Calculated properties

With hybrid DFT (HSE06), we obtain for a Ga vacancy near the interface between SiO2 and GaN(1-100) (4.3 Å deep in GaN, measured from interface 2, 4-fold coordinated by N) (remark: one site in one model; this method missed its lab check) an isotropic N-14 hyperfine coupling constant of the atom with the largest spin density, charge state -2 of 38.3 MHz. Calculations on near-interface N_O in an a-HfO2/a-InGaZn4O7 stack (distance to interface 2 = 5.5 Å, in a-HfO2, Hf coordination number 4) with hybrid DFT (HSE06) (remark: one site in one model; this method missed its lab check) yield an isotropic N-14 hyperfine coupling constant of the atom with the largest spin density, charge state 0 of 21.0 MHz.